Calculated properties

DFT (PBEsol) gives CdCN2 in R-3m (carriers: holes, per-atom: 0.05) a superconducting critical temperature Tc at a hole concentration of 0.05 per atom of 0.0 K, a superconducting Tc from an anisotropic calculation at a hole concentration of 0.05 per atom of 0.0 K, an e-ph coupling parameter with 0.05 electrons removed per atom of 0.19 and a logarithmic average phonon frequency ω_log at 0.05 holes per atom of 21.1 meV.
DFT (PBEsol) predicts that CaGeTe2 in Pm (carriers: holes, per-atom: 0.05) has a superconducting critical temperature Tc at a hole concentration of 0.05 per atom of 4.3 K, a superconducting Tc from an anisotropic calculation at a hole concentration of 0.05 per atom of 4.5 K, an e-ph coupling parameter with 0.05 electrons removed per atom of 1.22 and a logarithmic average phonon frequency ω_log at 0.05 holes per atom of 3.9 meV.
DFT (PBEsol) predicts that Bi2GeSe4 in R3m (carriers: holes, per-atom: 0.05) has a superconducting critical temperature Tc at a hole concentration of 0.05 per atom of 1.4 K, a superconducting Tc from an anisotropic calculation at a hole concentration of 0.05 per atom of 1.4 K, an e-ph coupling parameter with 0.05 electrons removed per atom of 0.54 and a logarithmic average phonon frequency ω_log at 0.05 holes per atom of 8.2 meV.
DFT (PBEsol) gives In2SnSe in I-42d (carriers: holes, per-atom: 0.05) a superconducting critical temperature Tc at a hole concentration of 0.05 per atom of 3.6 K, a superconducting Tc from an anisotropic calculation at a hole concentration of 0.05 per atom of 3.7 K, an e-ph coupling parameter with 0.05 electrons removed per atom of 0.81 and a logarithmic average phonon frequency ω_log at 0.05 holes per atom of 7.1 meV.
DFT (PBEsol) predicts that chalcopyrite MgSiAs2 in I-42d (carriers: holes, per-atom: 0.05) has a superconducting critical temperature Tc at a hole concentration of 0.05 per atom of 2.9 K, a superconducting Tc from an anisotropic calculation at a hole concentration of 0.05 per atom of 3.2 K, an e-ph coupling parameter with 0.05 electrons removed per atom of 0.57 and a logarithmic average phonon frequency ω_log at 0.05 holes per atom of 15.3 meV.
DFT (PBEsol) predicts that Mg2CdZn2Se5 in Imm2 (carriers: holes, per-atom: 0.05) has a superconducting critical temperature Tc at a hole concentration of 0.05 per atom of 0.0 K, a superconducting Tc from an anisotropic calculation at a hole concentration of 0.05 per atom of 0.0 K, an e-ph coupling parameter with 0.05 electrons removed per atom of 0.20 and a logarithmic average phonon frequency ω_log at 0.05 holes per atom of 9.0 meV.